First-principles data

compound, symmetry, case, theory, remark, work function Φ [eV], experimental value
NiSi2 (1 1 0) surface, Fm-3m, 7.7 Å thick film, revPBE, -, 4.42, NiSi2 (Fm-3m): work function 5.03 eV
PtNiSi2, Pmc21, "(010) surface, 11.7 Å film", DFT (LDA), -, 5.01, -
NbNiSi (1 1 0) surface, F-43m, 9.8 Å thick film, DFT (LDA), -, 4.82, -
AgAl3, -, "(010)-oriented film, ~12 Å thick ({110} of the parent cubic lattice)", DFT-PBE, -, 4.21, -
phi-AgIn2, I4/mcm, "(101) surface, 11.1 Å film", DFT-r2SCAN, -, 4.07, -
MnSn2 (1 0 1) surface, I4/mcm, 4.1 Å thick film, DFT-PBEsol, -, 4.32, -
CoNiGe2, Pmn21, "(010) surface, 10.7 Å film", DFT-PBE, -, 4.64, -
MoSi2-type Au2Al, I4/mmm, "(001) surface, 4.4 Å film", vdW-DF-cx, -, 4.27, -
VMnB8 (1 1 0) surface, P2/m, 9.8 Å thick film, DFT-PBE, doubtful, 4.91, -
trigonal Te (0001) surface, -, 4.0 Å thick film, PBE+D3(BJ), -, 4.09, "Te (A8, P3121): work function 4.76 eV (photoelectric)"
NiCu2Al (11-20) surface, P3m1, 6.7 Å thick film, DFT-PBE, -, 4.48, -
hexagonal FeGe (10-10) surface, P6/mmm, 7.2 Å thick film, DFT-PBE, -, 4.49, -
SnSeTe, -, "I substituting for Se in a sheet, 14.3% I", DFT-PBEsol, doubtful, 5.28, -
beta-Sn (1 0 0) surface, I41/amd, 11.9 Å thick film, DFT (LDA), -, 4.45, work function 4.4 eV ((100) face)
NdMn2Si2 (1 0 0) surface, I4/mmm, 3.9 Å thick film, DFT-PBEsol, -, 3.88, -
NbW2 (1 0 0) surface, Fmmm, 4.8 Å thick film, DFT-r2SCAN, -, 3.89, -